Simulation summary

At the r²SCAN+U level, SrNi2O4 (space group P21/m) (at 600 K) shows a lattice component of thermal conductivity (κ_l) of 2.8 W m-1 K-1, an isotopically pure lattice thermal conductivity of 2.8 W m-1 K-1, a lattice contribution to the thermal conductivity with 100 nm grains of 2.5 W m-1 K-1, a lattice thermal diffusivity α_L of 0.88 mm²/s, an isochoric heat capacity per unit volume of 3.21 MJ/(m³ K) and a heat-capacity-weighted anharmonic phonon linewidth as a percentage of frequency of 4.1. At the r2SCAN meta-GGA level, Lu6WO12 (space group R-3) (at T = 600 K) shows a lattice component of thermal conductivity (κ_l) of 2.2 W m-1 K-1, an isotopically pure lattice thermal conductivity of 2.2 W m-1 K-1, a lattice contribution to the thermal conductivity with 100 nm grains of 1.9 W m-1 K-1, a lattice thermal diffusivity α_L of 0.74 mm²/s, an isochoric heat capacity per unit volume of 3.03 MJ/(m³ K) and a heat-capacity-weighted anharmonic phonon linewidth as a percentage of frequency of 5.6. According to r²SCAN+rVV10, CuAlP2Se6 (space group R3) (at T = 600 K) has a lattice component of thermal conductivity (κ_l) of 0.95 W m-1 K-1, an isotopically pure lattice thermal conductivity of 0.96 W m-1 K-1, a lattice contribution to the thermal conductivity with 100 nm grains of 0.80 W m-1 K-1, a lattice thermal diffusivity α_L of 0.54 mm²/s, an isochoric heat capacity per unit volume of 1.75 MJ/(m³ K) and a heat-capacity-weighted anharmonic phonon linewidth as a percentage of frequency of 6.8. At the r²SCAN+rVV10 level, Sr3AlAs3 (space group Cmce) (at T = 600 K) shows a κ_L along a of 0.98 W m-1 K-1, a phonon thermal conductivity along b of 0.88 W m-1 K-1 and a lattice thermal conductivity along the c axis of 1.1 W m-1 K-1. According to r2SCAN meta-GGA, In2SnO5 (space group Pnma) (at T = 300 K) has a κ_L along a of 2.6 W m-1 K-1, a phonon thermal conductivity along b of 2.4 W m-1 K-1 and a lattice thermal conductivity along the c axis of 1.8 W m-1 K-1. According to r²SCAN+U, NaMnCrF6 (space group P321) (at T = 300 K) has a lattice component of thermal conductivity (κ_l) of 2.1 W m-1 K-1, an isotopically pure lattice thermal conductivity of 2.1 W m-1 K-1, a lattice contribution to the thermal conductivity with 100 nm grains of 1.8 W m-1 K-1, a lattice thermal diffusivity α_L of 0.79 mm²/s, an isochoric heat capacity per unit volume of 2.70 MJ/(m³ K) and a heat-capacity-weighted anharmonic phonon linewidth as a percentage of frequency of 3.3. According to r²SCAN+U, BaCaMn2O5 (space group P4/mmm) (at T = 600 K) has a κ_L along a of 5.1 W m-1 K-1, a phonon thermal conductivity along b of 5.1 W m-1 K-1 and a lattice thermal conductivity along the c axis of 2.6 W m-1 K-1. At the r²SCAN+U level, ZnNiAlO4 (space group C2/c) (at T = 300 K) shows a κ_L along a of 28 W m-1 K-1, a phonon thermal conductivity along b of 25 W m-1 K-1 and a lattice thermal conductivity along the c axis of 26 W m-1 K-1. At the r²SCAN+rVV10 level, SrCaS2 (space group P4/nmm) (at T = 300 K) shows a κ_L along a of 12 W m-1 K-1, a phonon thermal conductivity along b of 12 W m-1 K-1 and a lattice thermal conductivity along the c axis of 7.1 W m-1 K-1. According to r2SCAN meta-GGA, yttrium oxytungstate (Y2WO6) (space group P42/mnm) (at T = 600 K) has a κ_L along a of 4.0 W m-1 K-1, a phonon thermal conductivity along b of 4.0 W m-1 K-1 and a lattice thermal conductivity along the c axis of 3.3 W m-1 K-1. At the r2SCAN meta-GGA level, RbTaWO6 (space group Ima2) (at T = 300 K) shows a lattice component of thermal conductivity (κ_l) of 2.0 W m-1 K-1, an isotopically pure lattice thermal conductivity of 2.0 W m-1 K-1, a lattice contribution to the thermal conductivity with 100 nm grains of 1.9 W m-1 K-1, a lattice thermal diffusivity α_L of 0.98 mm²/s, an isochoric heat capacity per unit volume of 2.04 MJ/(m³ K) and a heat-capacity-weighted anharmonic phonon linewidth as a percentage of frequency of 3.3. According to r²SCAN+U, NiIrTeO6 (space group P-31c) (at T = 600 K) has a κ_L along a of 5.0 W m-1 K-1, a phonon thermal conductivity along b of 5.0 W m-1 K-1 and a lattice thermal conductivity along the c axis of 3.3 W m-1 K-1.